Within hybrid DFT (HSE06), Hg2Mg5CdTe8 in Pm is found to have a mean electron effective mass of 0.12 m_e.

A sheet of Li2H6PtO6 in P-3 (1 layer) was studied in HSE06+D3, where its height between the outermost atoms equals 3.628 Å and its lattice constant a equals 5.294 Å.

The neutral B self-interstitial in La2Pd6B in P-3m1 (supercell of 27 atoms) was studied in DFT (r2SCAN), where its density of states within about 0.4 eV of the Fermi level equals 0.281 states/eV per atom.

Sn replacing Fe (next to 8 Fe) in gupeiite (Fe3Si) (1-in-24 replacement) was studied in DFT (PBEsol), where its density of states within about 0.4 eV of the Fermi level equals 0.905 states/eV per atom, its spin polarisation near the Fermi level equals 29.58 %, its net spin moment of the cell equals 30.32 μB and its largest spin moment on one atom equals 2.546 μB.

Within DFT (PBEsol), Y4Ga3Au in Cm is found to have a density of states within about 0.4 eV of the Fermi level of 0.923 states/eV per atom.

Within DFT (r2SCAN), Cd3Zn3S2Te3Se in Pm is found to have a mean distance from Se to its 4 nearest neighbours of 2.600 Å and a mean distance from Te to its 4 nearest neighbours of 2.724 Å.

Within DFT (LDA), the (101) surface of Sc2Cu2Bi in P4/mbm (6.7 Å film) (remark: doubtful: it includes the strain energy of another functional's geometry) is found to have a surface energy of 1.51 J/m2.

Within MEAM (force field), a neutral Ni vacancy in fcc Ni (27-atom supercell, elemental reference states) is found to have a formation energy of 1.51 eV. As measured, Ni (fcc, Fm-3m) has a vacancy formation energy of 1.73 eV.